Q: What does r²SCAN on HSE06 geometries give for a carbon–carbon defect pair (C_B–C_B) in boron nitride in F-43m (defect charge -1, electron spin 1/2, point symmetry ~C1) (remark: this charge is never the stable one)?
A: The integrated spin density summed over all B sites is 0.12 electrons, the integrated spin density summed over all C sites is 0.52 electrons and the integrated spin density summed over all N sites is 0.36 electrons.